DFT results

We ran r2SCAN with HSE06 band edges on the Mg vacancy in Ag2MgSiSe3S (Cm, monoclinic) (in the growth that favours it most) (remark: further charges may be stable) and found that its E_form at the VBM (q = +2) is 1.65 eV, its E_form at the VBM (q = 0) is 1.43 eV and its E_form at the VBM (q = -2) is 2.34 eV.
Experimentally, Ca (Fm-3m) has a work function of 2.76 eV (mean of literature values). We ran r²SCAN on the (100) beta-calcium metal surface (top layer Ca, then Ca) and found that its work function φ is 2.79 eV.
We ran r²SCAN on ZnInGaO4 (Cmcm) and found that its ΔEf is -1.84 eV per atom.
We ran HSE06 on a random substitutional alloy of CuAlxGa1−xS2 (x = 0.5) (I-42d, tetragonal) and found that its computed band gap is 2.56 eV.